Simulation summary

With ωB97M-V//ωB97X-D3(BJ), we obtain for the gas-phase dissociation MoMeF → MoMe + F (remark: not checked against measurements) a bond dissociation energy (BDE) at 0 K of 5.23 eV. With HSE06, we obtain for a boron dopant on an oxygen site (B_O) in ferroelectric lithium niobate (R3c) (remark: an unsure finite-size correction; the host's gap is unsure) a transition level ε(3+/5+) measured from the VBM of 4.08 eV and a transition level ε(3+/5+) measured down from the CBM of 1.15 eV. Calculations on V_O near the interface of orthorhombic Hf0.5Zr0.5O2 with its (100) face on amorphous SiO2 (5.0 Å into the amorphous SiO2 from interface 1, total charge 0, reaction: Si-Si + H2 → Si-H + H-Si) with HSE06 (remark: one path at one site in one model; may include a change elsewhere in the stack; not checked against measurements) yield a forward energy barrier of 2.09 eV, a reverse reaction barrier of 2.81 eV and a reaction energy, ΔE of -0.72 eV. Calculations on the dissociation of adsorbed Ru(PF3)3 into adsorbed Ru(PF3)2 and PF3 on the Al-terminated RuAl(100) surface with harmonic transition-state theory on RPBE//rev-vdW-DF2 (remark: an adsorbate has partly split; the barrier may be too low, as DFT didn't follow the whole path) yield a lg(k_rev/s⁻¹) at 300 °C, site-normalised, unit coverages of -0.4. Calculations on gaseous RuFCl⁺ (quartet, cation of: chlorofluororuthenium) with ωB97M-V//ωB97X-D3(BJ) yield an electronic energy of the sextet state with respect to the quartet state of 0.21 eV. Calculations on one impact of a neutral 35 eV Ar atom on bare W(110) surface (at normal incidence, aiming point 0.1 Å from the highest W atom, line of incidence 0.10 Å from surface W and 1.48 Å from W at a depth of 2.1 Å, substrate at 0 K) with r2SCAN molecular dynamics (remark: one trajectory, not a mean) yield a maximum depth d_max of Ar below the topmost host atom (negative above it) of -1.36 Å, a closest approach d_min of the incident particle to any W atom of 1.43 Å and a maximum recoil energy of any W target atom of 16.54 eV. Calculations on the reaction Si-C + HF → Si-F + H-C of one molecule with one Si-C bond in amorphous SiOC (9 at.% C, no H, modeled as Si42C10O64) (at one 1.89 Å bond picked as typical, with the attacked Si bonded to 3 O and 1 C, and the leaving C to 4 Si at angles of 107°, 114° and 117° to the bond, before the molecule comes) with r2SCAN+rVV10 (remark: the glass is a bond-switching model) yield a Bader effective charge of the Si being attacked of 3.14 e and a Bader effective charge of the departing C atom of -2.74 e. Calculations on an O atom (bonded to 1 Ga and 2 Zn at 1.83 to 1.96 Å) in glassy InGaZnO4 (pristine structure from quench run 2) with HSE06 on r2SCAN geometries (remark: such values missed their lab check; a learned potential made the glass) yield a NQCC C_Q for ¹⁷O of 5.25 MHz. With r2SCAN molecular dynamics, we obtain for the recoil ejection of Cl from the surface of p(2×2)-reconstructed Si(100) slab (initially adsorbate-free, tilted dimers) with Cl added at a surface density of 13.5 nm⁻² (topmost Cl, bonded to 1 surface Si atom, initial velocity along the outward normal, 1.18 nm² supercell, T = 0 K) (remark: this method missed its lab check on differences between elements' cohesive energies; from the kinematics of one elastic head-on hit from behind, so not a sputtering threshold) a min. He ion impact energy for threshold recoil of 15.4 eV, a min. Ne ion impact energy for threshold recoil of 6.05 eV, a min. Ar ion impact energy for threshold recoil of 5.62 eV, a min. Kr ion impact energy for threshold recoil of 6.70 eV, a min. Xe ion impact energy for threshold recoil of 8.36 eV and a threshold incident electron energy Eth for knock-on ejection of 83.6 keV. Calculations on an O atom (bonded to 1 In and 3 Zn at 1.90 to 2.23 Å) in non-crystalline In-Zn oxide of metal composition In:Zn = 1:5 (pristine structure from quench run 1) with HSE06 on r2SCAN geometries (remark: such values missed their lab check; a learned potential made the glass) yield a NQCC C_Q for ¹⁷O of -2.55 MHz. Calculations on the N-S pair (interstitial N and S off-centre on a vacant Al site) in Al (Fm-3m) (108-site supercell, 3.40 Å apart, sharing no host neighbours, N beside 4 Al, S beside 3 Al) with r2SCAN yield a V_rel(pair) − ΣV_rel(isolated defects) of -1.6 Å3, a greatest distance moved by a host atom of 0.30 Å, a net Bader charge of nitrogen of -2.49 e, a closest N-Al contact of 1.84 Å, a net Bader charge of sulfur of -1.77 e and a closest S-Al contact of 2.38 Å. Calculations on Si on Al's site next to interstitial N in wurtzite AlN (P63mc) (charge 0) with r2SCAN (remark: such values missed their lab check, which had only other elements) yield an initial-state Al 2p core-level shift ΔEB with respect to the perfect crystal for the atom at 2.4 Å from the defect centre of 0.23 eV, an initial-state Al 2p core-level shift ΔEB with respect to the perfect crystal for the atom at 2.7 Å from the defect centre of -0.12 eV, an initial-state Al 2p core-level shift ΔEB with respect to the perfect crystal for the atom at 2.8 Å from the defect centre of -0.14 eV, an average change in aluminum 2p binding energy from its perfect-crystal value for 2 atoms 3.1 Å from the defect center (initial-state approximation) of 0.35 eV, an initial-state Al 2p BE shift vs. pristine bulk (one atom at 3.2 Å from the defect center, lower-valued of 2 distinct environments there) of -0.23 eV and an average initial-state Al 2p core-level shift (CLS, binding-energy scale) from pristine bulk for 2 atoms in the shell 3.2 Å from the defect center, higher in value of the shell's 2 environments of -0.07 eV. Calculations on an O atom (bonded to 2 In and 1 Ga; to 3 In and 1 Ga without the defect; 2.26 Å from the defect) at an O vacancy (charge 0; the missing O was bonded to 3 In and 1 Ga; nearest metals Ga at 1.5 Å, In at 1.8 Å, In at 2.4 Å, In at 3.3 Å and Ga at 3.3 Å) in non-crystalline In-Ga oxide of metal composition In:Ga = 3:1 with r2SCAN (remark: such values missed their lab check; a learned potential made the glass) yield a NQCC C_Q for ¹⁷O of 4.74 MHz and a quadrupolar asymmetry of 0.49. Calculations on the reaction Ru(chd)(CO)3 → Ru(chd)(CO)2* + CO* (Ru(chd)(CO)3 = tricarbonyl(1,3-cyclohexadiene)ruthenium) on bare Mo(110) surface (in-plane cell area 1.12 nm²) with r2SCAN+rVV10 yield a partial charge of the reacting Mo atom at the transition state from Bader analysis of 0.23 e, a partial charge of the reacting Ru atom at the transition state from Bader analysis of 0.55 e and a partial charge of the reacting C atom at the transition state from Bader analysis of 0.25 e. Calculations on the reaction O-H* + B2H6 → O-BH2* + BH3* + H2 (with further changes of bonds) on methylated a-SiO2 slab modeling SiOCH, bearing 2.8 Si-CH3 groups and 1.4 OH groups per nm² (in-plane cell area 1.45 nm²) with HSE06-D3(BJ)//r2SCAN+rVV10 (remark: r2SCAN+rVV10 missed its lab check on barriers; one patch of a glass that a learned potential made; other bonds change too; the slab may have a lower form) yield a surface reaction barrier starting from the adsorbed state of 1.18 eV and an ETS relative to the separated reactants of 0.71 eV. With ωB97M-V/SMD//B3LYP-D4 with 12 explicit outer waters, we obtain for aqueous [In(C2F3O2)(H2O)5]²⁺ (octahedral, singlet, ligand bound by 1 carboxyl O; ligand, in any protonation state: trifluoroacetate) a net intrinsic atomic orbital charge of the outer-sphere water molecules of 0.79 e.